Simulation summary

[PET-OMat-S (machine-learned potential)] Ca5SrS6 (C2/m): min. optical phonon freq. at Γ (imag. as negative) = 119.5 cm⁻¹, mean phonon thermal conductivity κph at a temperature of 300 K = 7.791 W/(m·K), lattice thermal conductivity (κxx + κyy + κzz)/3 at 300 K with one isotope per element = 7.973 W/(m·K)
[PET-OMat-S+D3(BJ) (machine-learned potential)] CaMg2I6 (C2/m): min. optical phonon freq. at Γ (imag. as negative) = 37.43 cm⁻¹
[PBEsol] cesium trifluoride (CsF3) (R-3m): min. optical phonon freq. at Γ (imag. as negative) = 93.64 cm⁻¹, mean electronic dielectric constant ε∞ = 2.876, directionally averaged long-wavelength refractive index = 1.696, optical anisotropy Δn (ne − no) = 0.670
[r2SCAN] AlGa2InP4 (I-4): min. optical phonon freq. at Γ (imag. as negative) = 99.84 cm⁻¹
[PBEsol] GaPdNb (I4mm): min. optical phonon freq. at Γ (imag. as negative) = 139.1 cm⁻¹, phonon resistivity ρph perpendicular to c at T = 300 K = 13.76 micro-ohm cm, phonon-limited resistivity along the c axis at 300 K = 16.43 micro-ohm cm, λ = 0.301, electronic mean free path ℓ at 300 K = 12.37 nm
[HSE06] AlIn3P3As (Pmm2): min. optical phonon freq. at Γ (imag. as negative) = 59.35 cm⁻¹
[PBEsol] RhTi3 (Fm-3m) (remark: not the ground state): min. optical phonon freq. at Γ (imag. as negative) = 188.6 cm⁻¹
[PBEsol] In2BaTe4 (P4/nbm): min. optical phonon freq. at Γ (imag. as negative) = 29.32 cm⁻¹
[PBEsol] KTlSi (P-6m2): min. optical phonon freq. at Γ (imag. as negative) = -47.40 cm⁻¹
[PBEsol] TaW2Mo5 (I4/mmm): min. optical phonon freq. at Γ (imag. as negative) = 133.4 cm⁻¹, phonon resistivity ρph perpendicular to c at T = 300 K = 4.434 micro-ohm cm, phonon-limited resistivity along the c axis at 300 K = 4.402 micro-ohm cm, λ = 0.270, electronic mean free path ℓ at 300 K = 18.63 nm
[PET-OMat-S (machine-learned potential)] ZnIr2Zr (P4/mmm), -1.5% biaxial strain in the (110) plane: min. optical phonon freq. at Γ (imag. as negative) = 115.7 cm⁻¹
[PBEsol] TaGeSe2 (P-6m2): min. optical phonon freq. at Γ (imag. as negative) = 43.03 cm⁻¹